{"compound": "initially bare Al(110), then modified (added Br: 4.4 per nm²)", "system": "recoil ejection of AlBr from the surface, kick along the outward normal to the group AlBr as a whole, which has 7 Al-Al bonds to the surface and whose Al lies 2.31 Å below the highest atom, 0.90 nm² cell at 0 K", "method": "r2SCAN molecular dynamics", "remark": "not checked against measurements", "estimated kinetic energy of outward center-of-mass motion of escaped AlBr for a recoil of 3.15 eV [eV]": 0.06, "estimated kinetic energy of outward center-of-mass motion of escaped AlBr for a recoil of 3.323 eV [eV]": 0.24, "estimated kinetic energy of outward center-of-mass motion of escaped AlBr for a recoil of 3.834 eV [eV]": 0.77}